Simulation summary

Calculations on Al2NP [P3m1] with rev-vdW-DF2 yield an average DOS within approximately ±0.4 eV of the Fermi level of 0.189 states/eV per atom.

With optB88-vdW, we obtain for ZrCd2 [P63/mmc] (remark: doubtful) an average DOS within approximately ±0.4 eV of the Fermi level of 1.101 states/eV per atom.

Calculations on Zn3O4 [Fd-3m] with PBEsol yield an average DOS within approximately ±0.4 eV of the Fermi level of 0.812 states/eV per atom.

With LDA, we obtain for ZrCo6Ge6 [P6/mmm] (+3% biaxial strain in the (0001) plane, other dimensions held) an average DOS within approximately ±0.4 eV of the Fermi level of 0.795 states/eV per atom, an E_strain of 28.62 meV per atom and an average of the two in-plane principal stresses (tension taken as positive) of 11.16 GPa.